Computed values

- an intermediate of the gas-phase ligand exchange MnCp2 + AlCl3 → MnCpCl + AlCpCl2, sextet, with both the old and the new bonds: PBE0-D3(BJ)//ωB97X-D3(BJ) (remark: not checked against measurements; a ground state's spin is unsure) enthalpy relative to the separated reactants at 298 K -129.5 kJ mol⁻¹
- Si3H8 adsorbed on Si-terminated CoSi2(111) precovered with 0.7 iPr-dad per nm², 1.49 nm² cell, iPr-dad: 1,4-diisopropyl-1,4-diazabutadiene: rev-vdW-DF2 total net Bader charge summed over the adsorbate atoms -0.09 e, work-function difference between the surface with and without the adsorbate 0.17 eV, highest harmonic vibrational frequency of the adsorbate 2144 1/cm
- hexagonal titanium diboride (P6/mmm), Ti-site Sn (Sn_Ti): optB86b-vdW on r2SCAN geometries (remark: not checked against measurements; may not be converged with the cell's size) defect formation energy of dissolved Sn, chemical potentials fixed by bulk Sn and bulk Ti 7.70 eV
- polar orthorhombic (Pca21) Hf0.5Zr0.5O2 with Zn on 6.25% of the cation sites and W on 6.25% of the cation sites, stress-free, one quasi-random Hf14Zr14Zn2W2O64 cell, lowest unconstrained path found for polarization reversal in 32 formula units: HSE06 on r2SCAN+rVV10 geometries theoretical VBM–CBM gap (at the transition state) 4.28 eV